Calculated properties

r2SCAN+rVV10 gives S-covered Mo(211) at a coverage of 16.5 S atoms/nm², starting from the clean surface (0.97 nm² supercell) (remark: a rebuilt layer, which a real surface needn't reach; from a provisional projection; r2SCAN+rVV10's magnetism here may be an artefact) an average ICOHP of the S-Mo bonds for added S coordinated to 3 Mo of -3.22 eV and a ⟨ICOBI⟩(S–Mo), added S, CN_Mo = 3 of 0.60.